Computed values

Calculations on an Os interstitial defect in Ta2AlC (#194) with PBEsol on r2SCAN geometries (remark: not checked against measurements) yield a solution energy of Os relative to bulk Os of 1.83 eV.

With rev-vdW-DF2//r2SCAN+rVV10, we obtain for the reaction 1/2 F2(g) → F(surface) on Ir(111) surface with a quarter monolayer of fcc-hollow O ((2×2) ordered) after taking up 15.7 F per nm² (1.02 nm² cell) (remark: r2SCAN+rVV10 missed its lab check; a rebuilt layer, which a real surface needn't reach) a coverage-averaged reaction energy, 0 → this coverage of -2.02 eV and an interval-averaged reaction energy (coverage from 11.8/nm² to the current coverage) of -1.67 eV.

Calculations on an O atom (neighbours Zn at 1.89 Å (which has 4 O), Zn at 1.92 Å (4 O), Zn at 2.00 Å (4 O), Zn at 2.13 Å (3 O); 3.31 Å from the defect) at an O vacancy (charge 0; the missing O was bonded to 1 Ga and 2 Zn; nearest metals Zn at 1.6 Å, Zn at 1.6 Å, Ga at 1.6 Å, Zn at 3.3 Å and Zn at 3.4 Å) in a-Ga-Zn-O (cation ratio Ga:Zn = 1:2) with LAK with a full core hole on r2SCAN geometries (remark: such values missed their lab check; a learned potential made the glass) yield an O K-edge absorption onset shift relative to the same atom without the defect of 0.32 eV and a shift of the intensity-weighted mean energy of the O K-edge absorption vs. the same atom with the defect absent of 0.11 eV.

With HSE06, we obtain for an O vacancy defect adjacent to Hf incorporated on the Al sublattice in corundum (aluminium oxide) (charge -2, spin 1/2, about C1 symmetry, nucleus: Hf with 5 O at 2.10 to 2.33 Å, part of the defect and with the most spin) (remark: hardly checked against measurements for such a metal; the orbital term is left out, and may be large; the isotropic part lacks core polarization) a hafnium-177 hyperfine interaction tensor eigenvalue closest to zero of -5.91 MHz, a hafnium-177 hyperfine interaction tensor eigenvalue with the middle absolute value of 15.0 MHz and a ¹⁷⁷Hf principal hyperfine coupling constant (largest in magnitude) of -33.9 MHz.

Calculations on N incorporated on the O sublattice adjacent to Ga incorporated on the Zn sublattice in zinc(II) oxide (charge +1, spin 1/2, about Cs symmetry, nucleus: Zn with 3 O at 1.96 to 1.99 Å and 1 N at 2.00 Å, 2.0 Å from the atom with the most spin, mean of 2 alike) with PBEsol on HSE06 geometries yield a zinc-67 nuclear quadrupole coupling constant (NQCC) of 9.94 MHz and a N↑ − N↓ in the atom's Voronoi cell of 0.026 electrons.

With RPBE//rev-vdW-DF2, we obtain for the carbon-depositing step CH2C* → CH2* + C* on mixed silicon/titanium-terminated Ti5Si3(0001) (remark: not checked against measurements; the program warned about an electronic state; an adsorbed atom has sunk below the surface) a ΔrE for separately adsorbed species of -2.64 eV.

With RPBE//r2SCAN+rVV10, we obtain for the etch step (*N)2(*NH)SiCl + HCl(g) + H2O(g) → (*N)(*NH)SiCl2 + *NH + H2O(g) (HCl breaking the Si-N back bond (to *N), with H2O as the proton's relay) on β-phase Si3N4 (0001) surface functionalized with NH2 at 6.0 groups/nm² and NH at 6.0 groups/nm² (1.50 nm² cell) (remark: not checked against measurements) an energy of the separated products relative to the separated reactants of 2.57 eV, a ΔE on going from isolated reactants to isolated products at the preferred site among those tested of 1.14 eV and a ΔE (separated reactants → adsorbed products) of 2.37 eV.

Calculations on Ge migration by the vacancy mechanism in TaN (P-62m) (on Ta's site, paired with a vacancy of Ta) with r2SCAN (remark: a structure wasn't relaxed in its final electronic state) yield a q_Bader(Ge) at the transition state of 0.96 e, a μ(Ge) at the transition state of 0 μB, a relaxation volume ΔV_rel at the transition state of 5.3 Å³ and a minimum Ge-N distance at the transition state of 1.90 Å.

Calculations on an O atom (neighbours Ga at 1.96 Å (which has 4 O), Ga at 1.98 Å (4 O), Zn at 1.98 Å (4 O), Zn at 2.24 Å (4 O); 2.81 Å from the defect) at an O vacancy (charge +2; the missing O was bonded to 2 Ga and 2 Zn; nearest metals Zn at 2.1 Å, Ga at 2.5 Å, Zn at 2.5 Å, Ga at 3.3 Å and Ga at 3.3 Å) in amorphous In-Ga-Zn oxide (In:Ga:Zn = 1:3:6) with r2SCAN (remark: not checked against measurements; a learned potential made the glass; includes a lasting rearrangement of the glass; without the cell's charged background, about 0.2 eV higher per unit of positive charge; with the core hole its sign may differ) yield an initial-state contribution to the O 1s binding energy shift from the average over O atoms in the defect-free film of 0.93 eV and an initial-state O 1s core-level binding energy shift relative to the same atom in the defect-free structure of 1.31 eV.

With transition-state theory on HSE06-D3(BJ)//r2SCAN+rVV10 with a CCSD(T) cluster correction, we obtain for the etch step (*Ge)SiH3 + HF(g) → *GeH + SiH3F(g) (HF breaking the last Si-Ge back bond) on Ge(111) with a single hydrogen atom chemisorbed on each first-layer germanium atom (1.25 nm² cell) (remark: r2SCAN+rVV10 missed its lab check on barriers) a log10 of the reaction rate per free site in s⁻¹ from the gas phase at 1 Torr and 25 °C of -24.2, a log10 of the reaction rate per free site in s⁻¹ from the gas phase at 1 Torr and 250 °C of -12.8, a log10 of the reaction rate per free site in s⁻¹ from the gas phase at 1 Torr and 600 °C of -6.6 and a log₁₀[k(25 °C)/s⁻¹] for reaction from the adsorbed complex of -16.1.

Calculations on an O atom (bonded to 1 Ga and 2 Zn; 3.92 Å from the defect) at interstitial H (charge +1; as a hydroxyl; nearest metals Ga at 2.4 Å, Zn at 2.5 Å, Zn at 2.6 Å, Ga at 2.8 Å and Ga at 3.1 Å) in a-Ga-Zn-O (cation ratio Ga:Zn = 2:1) with r2SCAN (remark: such values missed their lab check; a learned potential made the glass) yield a ¹⁷O QCC (C_Q) of 5.58 MHz and an asymmetry parameter of the nuclear quadrupole interaction of 0.51.

Calculations on the gas-phase protolysis Ir(acac)(cod) + CH3CH(CH3)OH → Ir(CH3CH(CH3)O)(cod) + Hacac (Hacac: acetylacetone (enol), acac: acetylacetonate, cod: 1,5-cyclooctadiene) with collision-limit rate theory on PW6B95-D3(BJ)//ωB97X-D3(BJ) (remark: the same calculation in ωB97M-V missed its lab check on rates; no saddle was found, and the real rate may be far lower) yield a common logarithm of an upper bound on the second-order rate coefficient in cm³ molecule⁻¹ s⁻¹ at 100 °C in the infinite-pressure limit of -27.8, a common logarithm of an upper bound on the second-order rate coefficient in cm³ molecule⁻¹ s⁻¹ at 200 °C in the infinite-pressure limit of -23.8, a common logarithm of an upper bound on the second-order rate coefficient in cm³ molecule⁻¹ s⁻¹ at 300 °C in the infinite-pressure limit of -21.3 and a common logarithm of an upper bound on the second-order rate coefficient in cm³ molecule⁻¹ s⁻¹ at 400 °C in the infinite-pressure limit of -19.4.

With r2SCAN, we obtain for H_i near the interfaces of the HfO2/SiO2/Si(001) stack (1.3 Å into the amorphous HfO2 from interface 3, the second interface of SiO2 with HfO2, bonded to 1 O at charge +1, bonded to 2 Hf at charge -1, Fermi level at the VBM of Si, against H2 molecules) (remark: one site in one model; not checked against measurements) a defect formation energy E_f for q = +1 of 0.02 eV.

Calculations on Pb on Al's site in MgAl2O4 spinel (Fd-3m) with r2SCAN with HSE06 band edges (remark: a charge may not be stable; this method missed its lab check on levels) yield a ZPL for capture of a valence-band hole (initial charge state 0) of 3.97 eV, a lattice relaxation energy for hole capture by the 0 charge state of 1.42 eV, a mean phonon energy of the q → q + 1 hole-capture transition with q = 0 of 68 meV, a lower bound to the Huang-Rhys S factor for hole capture at a centre in charge state 0 of 20.8, a classical activation barrier to radiationless hole capture at a centre of charge 0 of 1.15 eV and a luminescence band width at 300 K for capture of a hole by the defect with charge 0 of 0.79 eV.

With r2SCAN ΔSCF on r2SCAN+rVV10 geometries, we obtain for a C atom (in CHO2; bonded to H and 2 O) of reacted HCOOH (split into CHO2 (on In) and H (on O)) on bare (111) surface of cubic bixbyite In2O3 (coverage 0.56 per nm²) (remark: not checked against measurements; other products may be lower; less sure, as electrons probably drifted into a level that the hole pulls down) a C 1s XPS peak shift on the binding-energy scale (zero at C bonded to H and 2 O in gas-phase HCOOH) of -1.82 eV and a final-state (screening) contribution to the C 1s binding-energy shift relative to C bonded to H and 2 O in gaseous HCOOH of -2.09 eV.

Calculations on BaTiO3 (perovskite, 8 f.u.) with 1 Al-for-Ti and 1 Nb-for-Ti substitutions (lowest arrangement found, stress-free, space group Cm, pseudocubic axes a ≤ b ≤ c) with r2SCAN+rVV10 (remark: not checked against measurements; includes local shifts around the defects) yield a mean Ti polar displacement ⟨ua⟩ of 0.064 Å, a mean Ti polar displacement along the b axis of 0.064 Å and a mean Ti polar displacement along the c axis of 0.103 Å.

With r2SCAN, we obtain for interstitial H in the SiO2/Si(110) interface region (4.4 Å into the amorphous SiO2 from interface 1, bonded to 1 O at charge +1, bonded to 1 Si at charge -1) (remark: one site in one model; its rebonding leaves an atom further out short of a bond; its depth differs with its charge; the same calculation in HSE06 missed its lab check) an effective U for charge state 0 of -1.88 eV.

With r2SCAN+rVV10, we obtain for the reaction O-H* + SnCl4 → O-SnCl3* + HCl (first ligand exchange) on hydroxylated monoclinic-phase HfO2(-111) at 2.3 terminal plus 2.3 bridging OH per nm² (1.31 nm² cell) a μ_after − μ_before for the surface in this step (per cell, outward component, without any gaseous product) of -0.44 e Å.

With r2SCAN, we obtain for an O atom (neighbours Ga at 1.88 Å (which has 4 O), Ga at 1.90 Å (5 O), Ga at 1.91 Å (5 O)) in a-In-Ga-O (cation ratio In:Ga = 1:5) (defect-free, quenched sample 8) (remark: not checked against measurements; a learned potential made the glass) an initial-state contribution to the O 1s binding energy shift from the average over O atoms in the defect-free film of 0.52 eV.

With r2SCAN, we obtain for substitutional Ti in diamond (carbon) (net spin 1 μB at charge +1 and 0 μB at charge 0) (remark: one charge would lose its carrier to a band; from an extrapolated curve; such values missed their lab check) a relaxation energy in charge state +1, from the equilibrium geometry of charge state 0 of 0.10 eV and a mean number of phonons emitted (Huang–Rhys factor) on relaxing in charge state +1 from the charge 0 geometry of 2.1.

Calculations on the first intermediate in the aqueous cleavage of the Si-As bond of SiF3-AsH2 (a cluster model of arsenic-doped silicon) by F⁻ (3 further explicit waters, etchant at 1 mol/L, associative path; at this point: adduct) with B3LYP-D4/C-PCM yield a Si-As bond distance (bond to the leaving group) of 2.377 Å.

With PBE0-D3(BJ)/SMD//B3LYP-D4, we obtain for Si–H bond scission by HF(aq) in the SiH(SiH3)(OH)–H cluster model of Si (3 further explicit waters, etchant at 1 mol/L, associative path) (remark: this method missed its lab check) a Gibbs energy change ΔG for forming the prereaction complex from the separated reactants at 25 °C of 15.7 kJ mol⁻¹, a Gibbs free energy change for forming the intermediate adduct from the separated reactants at 25 °C of 53.9 kJ mol⁻¹, a Gibbs free energy of TS2 (Si–H bond cleavage with H transfer) relative to the separated reactants at 25 °C of 56.2 kJ mol⁻¹ and a product-complex free energy at 25 °C, referenced to the free reactants of -64.2 kJ mol⁻¹.

With r2SCAN, we obtain for S_i migration in disilicon dinitride oxide (#36) (path: the lowest for long-range travel along one line, charge 0) (remark: a rival form or path lies close; not checked against measurements) an Em(ΔV/V0 = -1.5%, hydrostatic strain) of 0.733 eV, an Em(ΔV/V0 = +1.5%, hydrostatic strain) of 0.464 eV, an activation energy for migration under -2% biaxial strain in the (001) plane of 1.026 eV, an activation energy for migration under +2% biaxial strain in the (001) plane of 0.114 eV, a migration energy at -1% strain under uniaxial stress along [100] of 0.786 eV and a migration energy at +1% strain under uniaxial stress along [100] of 0.423 eV.

With r2SCAN, we obtain for C_O near the a-SiO2/a-InGaZnO4 interface (6.4 Å into the amorphous InGaZnO4 from interface 2) (remark: one site in one model; shallow levels aren't counted; includes a wider rearrangement of the stack; its depth differs with its charge) a lowest-formation-energy charge state across the whole amorphous InGaZnO4 band gap of 6 e.